First-principles data

Task: estimate the rev-vdW-DF2//r²SCAN+rVV10 result for the reaction O-H* + TiI4 → O-TiI3* + HI on model SiOCH: methylated a-SiO$_{2}$, 2.8 Si-CH$_{3}$ nm⁻², 1.4 OH nm⁻² (lateral cell area: 1.45 nm²) (remark: r2SCAN+rVV10 missed its lab check on barriers; one patch of a glass that a learned potential made; the slab may have a lower form).
Answer: barrier height measured from the adsorbed state 0.51 eV and apparent barrier (transition state vs. separated reactants) -0.04 eV

Task: estimate the rev-vdW-DF2//r²SCAN+rVV10 result for the reaction Ru(PhEt)(Et-chd) → RuC8H12* + C8H10* (Ru(PhEt)(Et-chd) = (1-ethyl-1,4-cyclohexadiene)(ethylbenzene)ruthenium) on amorphous Ta$_{2}$O$_{5}$ with 4.7 OH/nm² (lateral cell area: 1.27 nm²) (remark: r2SCAN+rVV10 missed its lab check on barriers; a lower path may exist; crowded by its periodic images; one patch of a glass that a learned potential made; the saddle may be that of another motion; the slab has a lower form).
Answer: barrier height measured from the adsorbed state 1.71 eV and apparent barrier (transition state vs. separated reactants) 0.46 eV

Q: What does RPBE//r²SCAN+rVV10 give for the reaction H2(g) + Br* → H* + HBr(g) (exchange with a surface group; the two bonds swap partners) at a surface Si atom on Br-covered Si(001)-2×1 (2.36 nm² cell) (remark: not checked against measurements)?
A: The ΔE‡ (from the adsorbed state) is 2.38 eV, the apparent activation energy (TS relative to the separated reactants) is 2.39 eV and the barrier for the back reaction of the adsorbed products is 1.98 eV.

Task: estimate the r²SCAN+rVV10 result for the etch step HCl(g) → Cl (on 1 Si) + H (on 1 N) (HCl splitting its H-Cl bond, starting over Si and N) on β-Si$_{3}$N$_{4}$(10$\bar{1}$0) (clean surface) (periodic slab with a lateral area of 1.32 nm²) (remark: not checked against measurements; a barrierless path may exist).
Answer: barrier height ΔE‡ above the adsorbed pre-reaction complex 0.12 eV and E(TS) − E(separated reactants) -0.54 eV